First-principles data

We ran OFR2 on tetragonal Cu1 Mg2 Sc2 (I4/mmm, #139) (-0.5% strain applied along the [100] axis) and found that its density of states N(E) averaged over approximately E_F ± 0.2 eV is 0.716 states/eV per atom.
We ran HSE06 on monoclinic P3 Se2 Te1 Y6 (C2/m, #12) (with the lattice vectors of Sc6P3TeSe2) and found that its density of states N(E) averaged over approximately E_F ± 0.4 eV is 0.254 states/eV per atom.
When trigonal N5 Ta2 V2 Zr1 (P3m1, #156) is calculated with r2SCAN+SOC, the density of states N(E) averaged over approximately E_F ± 0.2 eV is 0.239 states/eV per atom.
We ran HISS on Ti2ZrNi (P4/mmm) and found that its calculated band gap is 0.00 eV.
When tetragonal Au1 Ga6 La1 (P4/mmm, #123) (at 10 GPa) is calculated with PBEsol, the density of states N(E) averaged over approximately E_F ± 0.2 eV is 0.249 states/eV per atom.
We ran GFN1-xTB (tight binding) on tetragonal B7 N4 P3 (I-4m2, #119) (at 1.5 GPa) and found that its atomic volume is 8.2 A^3/atom.
When tetragonal Mo4 N4 Zr1 (I4/m, #87) is calculated with HSEsol, the atomic volume is 10.7 A^3/atom.
When rhombohedral C2 Ga1 K1 O6 (R-3, #148) is calculated with vdW-DF2, the electron effective mass is 1.00 m_0.
When trigonal Ni3 Si3 Ti2 Zr1 (P3m1, #156) is calculated with PBEsol (remark: doubtful), the static dielectric constant κ is 27.0.
We ran PBEsol on C-type Lu2Si2O7 and found that its average high-frequency dielectric constant is 3.327 and its polarization-averaged long-wavelength refractive index is 1.824. As measured, Lu2Si2O7 (C2/m) has a refractive index of 1.74 (Ce-doped).
We ran HISS on TlGa3Al2As6 (P3m1) and found that its calculated band gap is 0.98 eV.
When monoclinic La4 Pt1 (P2/m, #10) is calculated with HISS (remark: doubtful: it relaxed to a cell whose proportions differ from the given one's by over 8%), the atomic volume is 37.6 A^3/atom.